Relaxed structures from a DFT study of an O vacancy near the interface of amorphous SiO2 on β-Ga2O3(-201)

They can include metastable forms and reference structures, such as a clean host or a free molecule. Learned potentials proposed many of the starting structures, and made any amorphous part.

A reaction's end (Ga60H2O156Si33), relaxed in r2SCAN:
251
Lattice="10.5862 0 0 0.3246 10.5813 0 0 0 27.0751" pbc="T T T"
Ga 4.117 6.885 0.339
Ga 8.026 0.598 0.417
Ga 10.302 2.882 0.645
Ga 1.784 4.781 0.665
O 3.546 5.184 0.804
O 9.817 1.101 0.856
O 5.863 7.188 0.9
O 8.09 9.391 0.904
O 1.473 3.038 1.091
O 8.966 6.511 1.059
O 2.097 0.305 1.245
Ga 6.412 8.852 1.337
O 10.768 8.874 1.268
O 6.977 1.655 1.435
O 6.34 4.48 1.446
O 3.073 8.013 1.437
O 4.157 2.39 1.469
O 5.168 10.125 1.515
O 9.115 3.853 1.583
O 0.87 5.994 1.672
Ga 4.599 4.106 2.196
Ga 0.201 0.077 2.292
Ga 5.351 1.224 2.349
Ga 7.483 3.252 2.323
Ga 6.643 6.109 2.308
Ga 9.072 8.469 2.292
Ga 2.517 2.112 2.397
Ga 3.57 9.619 2.443
Ga 9.741 5.46 2.532
Ga 1.504 7.552 2.45
O 7.251 7.998 2.983
O 0.841 1.539 3.302
O 1.745 9.323 3.342
O 9.571 10.06 3.272
O 3.027 3.694 3.382
O 8.002 5.307 3.444
O 5.124 5.692 3.359
O 10.098 7.288 3.414
O 3.542 0.76 3.46
O 5.827 2.887 3.458
O 6.415 0.098 3.632
O 8.582 2.285 3.661
O 0.188 4.387 3.725
O 4.596 8.549 3.685
O 2.368 6.54 3.793
Ga 8.079 0.614 4.171
Ga 10.281 2.691 4.196
Ga 1.9 4.821 4.237
Ga 4.098 6.877 4.256
Ga 6.257 9.042 4.269
Ga 1.615 9.43 5.236
Ga 3.489 0.947 5.307
Ga 5.662 3.094 5.266
Ga 7.843 5.237 5.289
Ga 10.01 7.328 5.287
O 3.293 9.849 5.846
O 5.173 1.417 5.872
O 7.354 3.564 5.86
O 9.535 5.657 5.884
O 1.102 7.778 5.857
O 0.13 0.057 5.994
O 7.96 0.728 6.045
O 6.655 6.438 6.006
O 8.8 8.529 5.974
O 2.335 2.162 6.062
O 10.171 2.824 6.064
O 4.507 4.274 6.067
O 1.753 4.923 6.097
O 3.924 7.04 6.1
O 6.091 9.178 6.087
Ga 9.472 10.053 7.018
Ga 6.177 0.377 7.124
Ga 0.785 1.573 7.067
Ga 8.381 2.472 7.059
Ga 2.974 3.681 7.114
Ga 10.59 4.555 7.099
Ga 5.129 5.807 7.091
Ga 2.166 6.676 7.082
Ga 7.281 7.941 7.094
Ga 4.316 8.814 7.117
O 9.592 1.228 8.056
O 1.194 3.324 8.147
O 3.36 5.426 8.115
O 0.621 6.09 8.116
O 5.534 7.561 8.088
O 2.77 8.211 8.103
O 7.707 9.694 8.07
O 4.94 10.368 8.114
O 6.862 1.891 8.162
O 9.037 3.957 8.151
O 10.503 8.975 8.23
O 1.793 0.508 8.308
O 6.183 4.737 8.295
O 8.342 6.841 8.271
O 4.006 2.623 8.363
Ga 10.036 7.301 8.809
Ga 1.606 9.411 8.845
Ga 5.682 3.084 8.949
Ga 7.865 5.169 8.87
Ga 3.468 0.958 8.977
Ga 9.468 1.349 9.887
Ga 7.535 9.843 9.937
Ga 1.075 3.437 10.023
Ga 3.227 5.55 9.972
Ga 5.371 7.693 9.952
O 7.097 8.117 10.397
O 9.262 10.263 10.392
O 4.926 5.987 10.461
O 0.522 1.786 10.575
O 2.752 3.894 10.61
O 7.776 5.234 10.733
O 2.122 6.807 10.726
O 9.941 7.349 10.662
O 4.294 8.949 10.673
O 1.432 9.46 10.679
O 6.068 0.381 10.794
O 3.252 1.164 10.791
O 5.703 3.26 10.805
O 10.481 4.6 10.892
O 8.421 2.295 11.174
Ga 8.103 7.06 11.572
Ga 10.34 9.196 11.589
Ga 0.599 6.209 11.675
Ga 2.8 8.39 11.728
Ga 5.852 4.939 11.781
Ga 1.607 0.718 11.9
Ga 6.532 1.857 11.929
Ga 8.88 4.147 11.908
Ga 3.66 2.828 12.024
Ga 4.78 10.464 11.957
O 8.774 8.664 12.457
O 10.5 0.177 12.642
O 6.514 6.474 12.61
O 3.055 10.02 12.694
Ga 9.229 1.421 12.824
O 4.884 1.607 12.776
O 0.865 7.917 12.819
O 2.042 2.331 12.934
O 4.331 4.442 12.867
O 9.15 5.995 12.873
O 3.793 7.298 12.947
O 7.192 3.713 13.027
O 1.576 5.189 12.957
O 5.82 9.381 13.201
O 7.594 0.759 13.278
O 9.792 3.102 13.264
Ga 7.606 9.524 13.535
Ga 3.225 5.726 13.608
Ga 0.926 3.591 13.661
Ga 5.524 7.623 13.698
Si 8.602 6.592 14.368
O 7.515 7.825 14.516
Si 0.723 7.93 14.45
Si 7.179 3.934 14.692
O 1.832 6.877 15.038
O 9.94 7.266 15
O 0.9 9.436 14.998
H 5.835 4.318 15.065
O 8.118 5.22 15.095
O 0.626 4.327 15.303
O 4.85 7.119 15.331
O 7.614 2.543 15.458
O 9.058 0.257 15.704
O 3.102 5.019 15.809
Si 1.481 5.513 15.924
O 4.56 2.787 16.174
Si 10.857 10.305 16.206
Si 7.95 1.265 16.388
H 4.542 1.894 16.533
O 0.804 1.037 16.649
Si 4.782 7.946 16.68
O 3.807 9.276 16.713
O 6.66 0.39 16.887
Si 3.639 3.886 16.891
O 6.291 8.457 17.059
O 2.189 3.298 17.306
O 0.829 6.035 17.286
O 10.798 9.255 17.43
O 8.688 1.768 17.738
Si 1.683 1.846 17.755
O 4.133 7.11 17.933
O 3.063 1.03 17.953
Si 6.607 9.76 17.951
Si 3.678 10.036 18.149
O 7.802 4.175 18.206
O 4.357 4.553 18.179
Si 10.669 6.164 18.713
O 9.048 6.367 18.739
O 5.199 10.024 18.772
Si 8.121 2.747 18.877
Si 4.738 5.967 18.892
O 6.336 6.24 18.883
Si 0.807 9.061 18.928
O 2.376 9.49 18.976
O 7.841 9.494 18.973
O 0.934 2.119 19.15
Si 7.735 5.502 19.14
O 0.693 7.509 19.381
O 6.744 2.177 19.518
O 0.441 4.792 19.475
O 10.383 9.986 19.817
O 9.255 2.891 20.018
Si 0.231 3.288 20.029
Si 8.817 9.77 20.247
O 4.147 6.039 20.397
O 7.711 5.034 20.688
O 7.888 0.451 21.041
Si 6.708 1.547 21.024
O 5.254 0.887 21.273
O 8.891 8.563 21.329
O 0.795 3.327 21.522
O 3.093 10.277 21.655
O 3.17 2.332 21.881
O 7.117 2.729 22.048
Si 7.113 4.352 22.036
Si 4.233 5.635 21.979
Si 3.847 0.886 22.068
O 5.547 4.719 22.185
Si 2.111 3.413 22.45
O 2.873 4.837 22.389
O 0.711 8.811 22.522
Si 9.654 8.668 22.766
Si 1.983 9.802 22.798
O 4.397 6.91 22.952
O 8.069 4.905 23.208
O 1.041 0.63 23.281
O 9.14 10.029 23.506
O 4.19 0.705 23.644
O 9.197 7.337 23.571
O 1.54 3.08 23.947
O 2.906 9.235 23.994
Si 8.151 6.219 24.153
O 6.643 6.724 24.314
Si 5.145 7.309 24.359
O 5.443 8.917 24.394
Si 0.86 1.699 24.464
Si 4.258 9.977 24.554
O 9.853 1.635 24.773
Si 8.948 0.252 24.905
O 8.654 5.765 25.605
O 4.23 6.907 25.608
O 7.642 0.689 25.711
O 1.572 1.305 25.868
O 9.988 9.722 25.868
O 4.056 10.444 26.092
O 10.748 7.217 26.276
O 1.836 9.262 26.392
Si 2.247 0.085 26.697
O 10.706 4.629 26.698
Si 0.358 8.751 26.69
Si 9.747 6.011 26.75

A reaction's end (Ga60H2O156Si33), relaxed in r2SCAN:
251
Lattice="10.5862 0 0 0.3246 10.5813 0 0 0 27.0751" pbc="T T T"
Ga 4.116 6.881 0.31
Ga 8.021 0.597 0.414
Ga 10.294 2.881 0.645
Ga 1.776 4.78 0.661
O 3.538 5.185 0.791
O 9.812 1.099 0.858
O 5.856 7.187 0.891
O 8.085 9.391 0.906
O 1.466 3.035 1.086
O 8.958 6.51 1.061
O 2.1 0.299 1.242
Ga 6.406 8.849 1.335
O 10.766 8.871 1.272
O 6.971 1.651 1.435
O 6.331 4.477 1.444
O 3.076 8.008 1.427
O 4.152 2.388 1.468
O 5.167 10.125 1.522
O 9.107 3.85 1.584
O 0.865 5.989 1.678
Ga 4.589 4.106 2.19
Ga 0.194 0.074 2.292
Ga 7.475 3.249 2.323
Ga 6.632 6.108 2.304
Ga 9.064 8.468 2.295
Ga 5.346 1.224 2.353
Ga 2.51 2.109 2.392
Ga 1.505 7.551 2.441
Ga 3.566 9.617 2.441
Ga 9.73 5.46 2.533
O 7.239 7.997 2.983
O 0.834 1.538 3.3
O 1.742 9.322 3.342
O 9.565 10.058 3.278
O 3.017 3.697 3.373
O 7.988 5.303 3.443
O 5.113 5.692 3.356
O 10.082 7.286 3.417
O 3.535 0.761 3.461
O 5.818 2.885 3.459
O 6.407 0.098 3.644
O 8.572 2.282 3.663
O 0.176 4.386 3.726
O 4.587 8.552 3.69
O 2.359 6.544 3.793
Ga 8.073 0.612 4.179
Ga 10.272 2.688 4.193
Ga 1.888 4.825 4.227
Ga 4.091 6.877 4.256
Ga 6.248 9.042 4.275
Ga 1.609 9.431 5.236
Ga 3.478 0.948 5.307
Ga 5.652 3.091 5.267
Ga 7.828 5.234 5.288
Ga 9.995 7.335 5.288
O 5.16 1.416 5.881
O 7.341 3.562 5.867
O 9.52 5.661 5.88
O 1.089 7.78 5.857
O 3.285 9.852 5.856
O 0.123 0.055 6.003
O 6.645 6.436 6.012
O 8.789 8.534 5.989
O 7.95 0.729 6.056
O 2.321 2.161 6.06
O 10.154 2.821 6.06
O 4.496 4.274 6.063
O 1.74 4.927 6.088
O 3.915 7.045 6.099
O 6.081 9.178 6.097
Ga 9.464 10.056 7.034
Ga 6.168 0.375 7.129
Ga 0.772 1.575 7.069
Ga 8.368 2.471 7.07
Ga 2.955 3.688 7.102
Ga 10.572 4.558 7.084
Ga 5.117 5.805 7.09
Ga 2.152 6.68 7.076
Ga 7.271 7.94 7.106
Ga 4.309 8.813 7.126
O 9.586 1.228 8.066
O 1.166 3.325 8.129
O 9.026 3.961 8.148
O 3.349 5.434 8.105
O 0.608 6.088 8.114
O 5.524 7.553 8.095
O 2.76 8.211 8.106
O 7.689 9.703 8.091
O 4.936 10.367 8.136
O 6.845 1.889 8.18
O 10.499 8.973 8.238
O 1.788 0.511 8.324
O 6.17 4.729 8.302
O 8.33 6.842 8.28
O 3.982 2.63 8.353
Ga 10.026 7.299 8.818
Ga 7.854 5.166 8.877
Ga 1.6 9.408 8.856
Ga 3.459 0.97 8.972
Ga 5.656 3.082 8.951
Ga 9.482 1.335 9.905
Ga 0.999 3.463 9.995
Ga 3.208 5.576 9.96
Ga 5.376 7.645 9.962
Ga 7.512 9.866 9.96
O 7.078 8.14 10.407
O 9.251 10.254 10.391
O 2.688 3.917 10.542
O 4.916 5.948 10.47
O 0.551 1.78 10.561
O 7.743 5.237 10.731
O 2.093 6.814 10.722
O 9.93 7.357 10.669
O 4.276 8.903 10.668
O 1.431 9.475 10.692
O 3.338 1.181 10.816
O 5.577 3.192 10.823
O 6.06 0.398 10.892
O 10.435 4.608 10.901
O 8.431 2.281 11.169
Ga 8.089 7.068 11.579
Ga 10.328 9.198 11.597
Ga 0.575 6.203 11.691
Ga 5.867 4.912 11.835
Ga 2.768 8.362 11.755
Ga 1.602 0.724 11.912
Ga 3.616 2.893 11.88
Ga 4.784 10.362 11.888
Ga 6.608 1.929 11.953
Ga 8.834 4.162 11.966
O 8.76 8.677 12.459
O 10.494 0.186 12.645
O 6.49 6.507 12.586
O 3.071 10.025 12.679
O 4.291 4.415 12.825
O 0.863 7.925 12.824
Ga 9.222 1.423 12.893
O 4.87 1.64 12.871
O 2.072 2.34 12.908
O 9.136 6.007 12.875
O 7.131 3.698 12.956
O 1.579 5.191 12.955
O 3.778 7.278 12.959
O 5.797 9.398 13.223
O 7.574 0.761 13.298
O 9.807 3.099 13.254
Ga 0.933 3.591 13.648
Ga 7.596 9.518 13.553
Ga 3.238 5.699 13.651
Ga 5.516 7.62 13.716
H 4.828 1.752 13.834
Si 8.579 6.581 14.391
O 7.491 7.829 14.516
Si 0.71 7.937 14.461
Si 6.909 4.02 14.86
O 1.806 6.875 15.05
O 9.915 7.295 14.998
O 0.923 9.444 14.994
O 8.103 5.215 15.092
O 0.622 4.304 15.299
O 4.818 7.153 15.339
O 7.631 2.548 15.449
O 9.093 0.274 15.69
O 3.111 4.995 15.683
Si 1.474 5.494 15.909
O 4.469 2.634 16.024
Si 10.891 10.335 16.196
Si 7.972 1.287 16.374
O 0.854 1.069 16.611
H 4.45 1.828 16.56
Si 4.781 7.955 16.7
O 3.811 9.287 16.744
Si 3.709 3.867 16.751
O 6.692 0.378 16.876
O 6.292 8.457 17.074
O 2.257 3.336 17.266
O 0.86 6.003 17.291
O 10.846 9.297 17.43
O 8.712 1.741 17.748
Si 1.724 1.891 17.718
O 4.142 7.087 17.936
O 3.093 1.057 17.952
O 4.472 4.524 18.019
Si 6.632 9.766 17.951
O 7.856 4.165 18.206
Si 3.702 10.064 18.172
Si 10.699 6.17 18.716
O 9.079 6.374 18.737
Si 4.784 5.91 18.829
O 5.228 10.051 18.778
Si 8.155 2.734 18.877
O 6.372 6.226 18.852
Si 0.839 9.083 18.93
O 2.404 9.523 19.006
O 7.864 9.487 18.973
O 0.964 2.164 19.104
Si 7.771 5.495 19.128
O 0.729 7.524 19.359
O 6.771 2.179 19.523
O 0.463 4.815 19.508
O 10.405 9.989 19.825
O 9.287 2.882 20.022
Si 0.257 3.297 20.024
Si 8.839 9.765 20.245
O 4.184 5.913 20.338
O 7.731 5.035 20.681
O 7.912 0.444 21.042
Si 6.737 1.544 21.026
O 5.285 0.883 21.289
O 8.911 8.557 21.328
O 0.826 3.301 21.516
O 3.122 10.267 21.664
O 3.2 2.319 21.889
Si 4.263 5.597 21.944
O 7.158 2.721 22.05
Si 7.148 4.344 22.031
Si 3.876 0.875 22.079
O 5.579 4.697 22.195
Si 2.136 3.399 22.447
O 2.897 4.822 22.379
O 0.728 8.806 22.52
Si 9.672 8.667 22.764
Si 2.001 9.795 22.797
O 4.417 6.896 22.898
O 8.108 4.9 23.199
O 1.058 0.623 23.279
O 9.16 10.028 23.506
O 9.213 7.339 23.574
O 4.206 0.693 23.659
O 1.56 3.073 23.945
O 2.914 9.222 23.998
Si 8.165 6.216 24.141
O 6.65 6.707 24.278
Si 5.15 7.288 24.319
O 5.45 8.896 24.373
Si 0.881 1.692 24.462
Si 4.271 9.958 24.555
O 9.875 1.629 24.78
Si 8.96 0.252 24.905
O 8.646 5.772 25.605
O 4.239 6.885 25.575
O 7.652 0.696 25.706
O 1.599 1.295 25.863
O 9.984 9.719 25.876
O 4.068 10.41 26.099
O 10.746 7.212 26.282
O 1.834 9.255 26.391
Si 2.258 0.071 26.695
O 10.696 4.628 26.7
Si 0.356 8.747 26.693
Si 9.738 6.011 26.751

A reaction's end (Ga60H2O156Si33), relaxed in r2SCAN:
251
Lattice="10.5862 0 0 0.3246 10.5813 0 0 0 27.0751" pbc="T T T"
Ga 4.108 6.834 0.283
Ga 8.001 0.6 0.381
Ga 10.264 2.899 0.657
Ga 1.766 4.765 0.7
O 9.789 1.114 0.848
O 3.519 5.168 0.837
O 5.826 7.177 0.894
O 8.051 9.399 0.895
O 1.429 3.029 1.127
O 8.98 6.561 1.069
O 2.085 0.338 1.215
Ga 6.378 8.841 1.327
O 10.781 8.894 1.27
O 6.943 1.645 1.417
O 3.038 8 1.369
O 4.119 2.381 1.483
O 6.295 4.478 1.463
O 5.138 10.114 1.526
O 9.067 3.873 1.578
O 0.832 5.982 1.691
Ga 4.559 4.09 2.223
Ga 0.153 0.077 2.288
Ga 5.319 1.214 2.35
Ga 7.442 3.242 2.317
Ga 6.58 6.108 2.332
Ga 9.039 8.448 2.266
Ga 2.478 2.092 2.413
Ga 1.49 7.546 2.43
Ga 3.529 9.607 2.418
Ga 9.692 5.465 2.556
O 7.2 7.992 2.974
O 0.792 1.519 3.324
O 1.713 9.31 3.331
O 9.525 10.045 3.263
O 2.98 3.678 3.407
O 5.077 5.677 3.39
O 10.038 7.28 3.425
O 3.489 0.742 3.465
O 5.782 2.873 3.464
O 7.948 5.307 3.456
O 6.367 0.091 3.639
O 8.535 2.27 3.657
O 0.134 4.372 3.737
O 4.539 8.531 3.673
O 2.321 6.529 3.79
Ga 8.035 0.596 4.175
Ga 10.228 2.676 4.212
Ga 1.843 4.814 4.248
Ga 4.045 6.868 4.274
Ga 6.197 9.035 4.265
Ga 1.526 9.41 5.23
Ga 3.399 0.926 5.311
Ga 5.577 3.073 5.273
Ga 7.757 5.216 5.301
Ga 9.917 7.31 5.293
O 3.201 9.828 5.846
O 5.082 1.398 5.877
O 7.267 3.544 5.871
O 9.449 5.636 5.895
O 1.011 7.759 5.854
O 0.033 0.025 6.012
O 6.559 6.404 6.022
O 8.702 8.5 5.99
O 7.876 0.705 6.052
O 2.239 2.13 6.088
O 10.077 2.803 6.082
O 4.417 4.247 6.084
O 1.66 4.908 6.109
O 3.83 7.018 6.112
O 6.002 9.151 6.085
Ga 9.369 10.024 7.04
Ga 6.083 0.346 7.121
Ga 0.676 1.547 7.089
Ga 8.282 2.45 7.076
Ga 2.872 3.662 7.123
Ga 10.483 4.538 7.122
Ga 5.034 5.777 7.11
Ga 2.055 6.657 7.091
Ga 7.18 7.909 7.108
Ga 4.209 8.784 7.12
O 9.479 1.207 8.087
O 3.251 5.405 8.126
O 0.508 6.075 8.142
O 5.424 7.529 8.092
O 2.647 8.192 8.101
O 7.599 9.664 8.081
O 4.833 10.345 8.099
O 6.761 1.867 8.17
O 1.08 3.305 8.166
O 8.928 3.935 8.184
O 1.671 0.474 8.333
O 6.071 4.705 8.341
O 8.227 6.793 8.291
O 10.378 8.941 8.264
O 3.897 2.605 8.377
Ga 3.356 0.932 8.947
Ga 7.751 5.135 8.931
Ga 9.906 7.269 8.856
Ga 1.484 9.375 8.875
Ga 5.576 3.04 8.976
Ga 9.311 1.35 9.924
Ga 0.922 3.423 10.042
Ga 3.09 5.517 9.978
Ga 5.233 7.654 9.955
Ga 7.394 9.813 9.951
O 6.964 8.073 10.378
O 9.104 10.268 10.435
O 4.779 5.958 10.497
O 0.377 1.77 10.597
O 2.6 3.87 10.625
O 4.071 8.907 10.554
O 5.917 0.416 10.712
O 1.97 6.763 10.747
O 9.757 7.315 10.714
O 1.251 9.418 10.711
O 3.129 1.14 10.77
O 5.542 3.205 10.846
O 7.61 5.187 10.806
O 10.322 4.588 10.92
O 8.292 2.336 11.247
Ga 0.446 6.192 11.695
Ga 7.908 7.076 11.662
Ga 2.643 8.356 11.713
Ga 10.148 9.176 11.655
Ga 5.713 4.891 11.818
Ga 4.626 10.402 11.803
Ga 1.455 0.674 11.899
Ga 6.396 1.819 11.962
Ga 3.531 2.758 11.998
Ga 8.757 4.16 11.987
O 8.574 8.683 12.524
O 10.364 0.168 12.675
O 6.324 6.431 12.657
O 2.932 9.981 12.657
O 4.734 1.494 12.808
O 5.727 9.196 12.769
Ga 9.112 1.428 12.891
O 1.912 2.279 12.923
O 4.167 4.366 12.859
O 0.626 7.845 12.857
O 1.369 5.143 13.001
O 8.891 5.934 12.986
O 3.596 7.262 12.963
O 7.466 0.774 13.246
O 6.831 3.663 13.235
O 9.653 3.119 13.367
Ga 3.055 5.659 13.541
Ga 7.331 9.567 13.605
Ga 0.832 3.518 13.733
Ga 5.322 7.644 13.665
H 5.135 0.528 14.34
Si 8.305 6.569 14.452
Si 0.482 7.851 14.494
O 7.299 7.856 14.539
Si 6.746 3.894 14.888
O 5.905 10.443 14.917
O 0.788 9.356 14.985
O 1.625 6.839 15.054
O 9.7 7.183 15.078
O 7.611 5.269 15.204
O 4.786 7.347 15.376
O 0.853 4.136 15.464
O 9.261 0.505 15.607
O 7.433 2.566 15.611
O 3.244 5.169 15.557
H 5.861 0.298 15.738
Si 1.598 5.468 15.942
Si 0.499 10.512 16.074
O 1.225 1.184 16.218
Si 4.404 4.107 16.22
O 3.392 2.814 16.327
Si 8.124 1.353 16.437
Si 4.861 8.1 16.756
O 3.893 9.418 16.89
O 6.928 0.424 17.07
Si 2.22 2.073 17.196
O 6.388 8.559 17.156
O 1.06 5.911 17.375
O 0.517 9.7 17.463
O 9.005 1.836 17.682
O 4.699 4.615 17.765
O 4.301 7.161 17.979
Si 6.77 9.801 18.102
O 3.1 1.135 18.157
O 1.394 3.021 18.244
O 8.136 4.195 18.198
Si 3.827 10.182 18.323
Si 4.973 5.917 18.741
Si 0.286 6.296 18.746
O 9.248 6.447 18.71
O 6.566 6.217 18.811
Si 8.535 2.792 18.879
Si 1.017 9.285 18.942
O 5.372 10.159 18.891
Si 7.978 5.524 19.111
O 8.002 9.486 19.102
O 0.84 7.713 19.232
O 2.59 9.57 19.189
O 7.187 2.209 19.573
Si 0.746 3.485 19.674
O 9.827 2.895 19.836
O 0.671 5.101 19.75
O 10.563 10.112 19.88
O 4.384 5.828 20.257
Si 9.031 9.786 20.328
O 7.968 5.02 20.649
O 1.545 3.037 20.984
Si 7.014 1.585 21.072
O 8.139 0.448 21.164
O 5.546 0.942 21.284
O 9.147 8.538 21.35
O 3.38 10.314 21.739
Si 4.452 5.589 21.885
Si 7.37 4.384 22.022
O 7.416 2.766 22.089
O 5.798 4.731 22.149
Si 4.209 0.836 22.192
O 3.613 2.314 22.259
Si 2.396 3.349 22.321
O 3.083 4.812 22.3
O 0.94 8.802 22.547
Si 9.883 8.664 22.799
Si 2.216 9.801 22.82
O 4.564 6.883 22.87
O 8.336 4.945 23.178
O 1.228 0.605 23.287
O 9.339 10.025 23.508
O 9.374 7.365 23.623
O 4.651 0.49 23.705
O 1.479 3.122 23.67
O 3.111 9.205 24.022
Si 8.307 6.239 24.148
O 6.761 6.637 24.225
Si 0.964 1.747 24.378
Si 5.244 7.166 24.358
O 5.558 8.739 24.674
Si 4.454 9.888 24.658
O 9.976 1.617 24.754
Si 9.036 0.265 24.902
O 4.298 6.645 25.549
O 8.721 5.82 25.634
O 7.711 0.753 25.656
O 1.734 1.451 25.79
O 9.932 9.705 25.925
O 4.113 10.469 26.131
O 0.256 7.235 26.317
O 1.814 9.399 26.311
Si 2.286 0.183 26.66
O 10.717 4.637 26.715
Si 0.392 8.789 26.696
Si 9.805 6.052 26.786
